Calculated properties

- KCa4(BO3)3 (Ama2): r2SCAN high-frequency dielectric constant ε$_∞$ 2.99, min. optical phonon freq. 57 1/cm, max. Gamma-point phonon frequency (incl. LO/TO splitting) 1376 1/cm, 1/ε$_∞$ − 1/ε_0 0.266
- Be$_2$Sb$_2$O$_5$ (C2/c, #15): r2SCAN high-frequency dielectric constant ε$_∞$ 5.27, lowest optical phonon frequency at Γ -205 1/cm, max. Gamma-point phonon frequency (incl. LO/TO splitting) 1011 1/cm
- brannerite-type CdV2O6 (C2/m): r2SCAN high-frequency dielectric constant ε$_∞$ 5.52
- TlBeF$_3$ (Cmc2$_1$, #36): r2SCAN high-frequency dielectric constant ε$_∞$ 2.61, lowest optical phonon frequency at Γ 40 1/cm, max. Gamma-point phonon frequency (incl. LO/TO splitting) 959 1/cm
- BiAsO$_4$ (I4$_1$/a, #88): HSE06 high-frequency dielectric constant ε$_∞$ 4.68, lowest optical phonon frequency at Γ 68 1/cm, max. Gamma-point phonon frequency (incl. LO/TO splitting) 882 1/cm
- ScZr2O5Br (Pmn21): r2SCAN high-frequency dielectric constant ε$_∞$ 4.45
- HgAlS2 (P-1): r2SCAN high-frequency dielectric constant ε$_∞$ 6.04
- LiBF$_4$ (Cmcm, #63): r2SCAN high-frequency dielectric constant ε$_∞$ 1.84, min. optical phonon freq. 107 1/cm, max. Gamma-point phonon frequency (incl. LO/TO splitting) 1209 1/cm, 1/ε$_∞$ − 1/ε_0 0.370
- orthorhombic Sb$_2$O$_3$ (Pccn, #56): r2SCAN high-frequency dielectric constant ε$_∞$ 5.07
- LiCd$_2$BrCl$_4$ (P3m1, #156): r2SCAN high-frequency dielectric constant ε$_∞$ 3.14
- LaBi$_2$O$_4$Br (P4/mmm, #123): r2SCAN high-frequency dielectric constant ε$_∞$ 5.47, lowest optical phonon frequency at Γ 53 1/cm, max. Gamma-point phonon frequency (incl. LO/TO splitting) 518 1/cm, mean infrared-active phonon frequency 74 1/cm
- ZrCl$_4$ (C2/m, #12): r2SCAN high-frequency dielectric constant ε$_∞$ 3.48
- SrCaZr$_2$O$_6$ (Pmc2$_1$, #26): r2SCAN high-frequency dielectric constant ε$_∞$ 4.26, lowest optical phonon frequency at Γ 103 1/cm, max. Gamma-point phonon frequency (incl. LO/TO splitting) 778 1/cm, mean infrared-active phonon frequency 159 1/cm
- beta-SbO2 (C2/c): HSE06 high-frequency dielectric constant ε$_∞$ 4.52, lowest optical phonon frequency at Γ 88 1/cm, max. Gamma-point phonon frequency (incl. LO/TO splitting) 828 1/cm
- cubic Na$_3$PSe$_4$ (I$\bar{4}$3m, #217): r2SCAN high-frequency dielectric constant ε$_∞$ 4.82
- ZrOF$_2$·3H$_2$O (Cmcm, #63): r2SCAN high-frequency dielectric constant ε$_∞$ 2.63